First-principles data

Q: What does transition-state theory on r2SCAN+rVV10 give for the reaction [C2H6N]* + Ru(cymene)(chd) → [C2H6N]Ru(cymene)* + chd (Ru(cymene)(chd) = (1,3-cyclohexadiene)(p-cymene)ruthenium) at a full inhibitor layer of bis(dimethylamino)dimethylsilane (bound by SiMe2(NMe2)2 → SiC4H12N* + C2H6N*; 1.1 per nm²), less one molecule per cell, on bare TiN(100) surface (supercell area 1.78 nm², p_gas = 10 Pa) (remark: not checked against measurements; from a constrained structure, not a true saddle; its electronic state is in doubt; the final products' energy is unknown; with estimated vibrations)?
A: The log10(r_net / s⁻¹) per site at 150 °C, competing reactions neglected is -34.7, the log10(r_net / s⁻¹) per site at 250 °C, competing reactions neglected is -28.2 and the log10(r_net / s⁻¹) per site at 350 °C, competing reactions neglected is -24.1.

Q: What does transition-state theory on r2SCAN+rVV10 give for the reaction Hf(MeCp)2Me(OMe) → Hf(MeCp)2(OMe)* + Me* (Hf(MeCp)2Me(OMe) = methoxo(methyl)bis(methylcyclopentadienyl)hafnium) on clean amorphous HfO2 (supercell area 1.19 nm², p_gas = 10 Pa) (remark: this method missed its lab check on sticking probabilities; crowded by its periodic images; no saddle was found; one patch of a glass that a learned potential made; the adsorbed molecule has a nearly broken bond; the product can fall back, so it assumes a further step that takes 1 s)?
A: The log10(r_net / s⁻¹) per site at 150 °C, competing reactions neglected is 4.1, the log10(r_net / s⁻¹) per site at 250 °C, competing reactions neglected is 4.1, the log10(r_net / s⁻¹) per site at 350 °C, competing reactions neglected is 4.0 and the log10(r_net / s⁻¹) per site at 450 °C, competing reactions neglected is 2.6.